DFT results

compound	space group	case	theory	remark	result
Sn2Ni3Au2	R-3m, rhombohedral	neutral antisite Ni on the Au sublattice (NiAu), simulation box of 28 atoms	r2SCAN+rVV10	-	DOS near EF (about ±0.4 eV) 0.523 states/eV per atom
Al5Co4Ir	Cmmm, orthorhombic	neutral antisite Co on the Al sublattice (CoAl) (next to 6 Al, 6 Co and 2 Ir), simulation box of 40 atoms	mBEEF	doubtful	DOS near EF (about ±0.4 eV) 0.318 states/eV per atom; spin polarization ratio near the Fermi energy 19.07 %; M_tot per cell 5.722 Bohr magnetons; max. atomic spin moment ms 2.107 Bohr magnetons
alpha-Pt3Nb	-	-	PBEsol	-	DOS near EF (about ±0.4 eV) 0.596 states/eV per atom
TiCuAl5	R3m	Ge substituting for Al (site 4 of 5), 1 in 20	r2SCAN	-	DOS near EF (about ±0.4 eV) 0.548 states/eV per atom
ZrHf3O	Pm-3m, cubic	N atom occupying an O lattice site (NO), doped with 25% nitrogen	HSE12	-	DOS near EF (about ±0.4 eV) 0.506 states/eV per atom
SnPtTa6	Pm-3, cubic	neutral antisite Sn on the Pt sublattice (SnPt), simulation box of 32 atoms	HSE06	-	DOS near EF (about ±0.4 eV) 0.752 states/eV per atom
Y6PAs5	C2/m	neutral As vacancy (site 3 of 3), 36-atom cell	TM	-	DOS near EF (about ±0.4 eV) 0.205 states/eV per atom
Ta2Si	I4/mcm, tetragonal	Cd atom occupying a Ta lattice site (CdTa), 1 of 16 replaced	MS-PBEl	-	DOS near EF (about ±0.4 eV) 0.550 states/eV per atom
ZrNbGe2Sb2	P4mm	-	HSE06	-	DOS near EF (about ±0.4 eV) 0.248 states/eV per atom
Al4AgAu3La2	C222, orthorhombic	In atom occupying an Al lattice site (InAl) (site 2 of 3), 1 of 12 replaced	HISS	-	DOS near EF (about ±0.4 eV) 0.407 states/eV per atom
HfNb2Mo8	C2/m	Pb substituting for Nb, 25% Pb	PBEsol	-	DOS near EF (about ±0.4 eV) 0.655 states/eV per atom
PdHf2H2	I4/mmm, tetragonal	neutral H vacancy (VH), simulation box of 25 atoms	HSE06	-	DOS near EF (about ±0.4 eV) 0.511 states/eV per atom